## a-InGaZnO4 at a low density of 5.24 g/cm³, Ga atom (bonded to 4 O; 3.85 Å from the defect) at an O vacancy holding one H (charge +1; as H on metal; the missing O was bonded to 1 In, 1 Ga and 1 Zn; nearest metals In at 2.1 Å, Zn at 2.4 Å, Ga at 3.3 Å, In at 3.5 Å and Zn at 3.7 Å)
r2SCAN results
remark: not checked against measurements; a learned potential made the glass; includes a lasting rearrangement of the glass; without the cell's charged background, about 0.2 eV higher per unit of positive charge; with the core hole its sign may differ
initial-state gallium 1s core-electron binding energy minus its mean value in the film without defects: 0.22 eV
change in the atom's initial-state Ga 1s binding energy on introducing the defect: 0.10 eV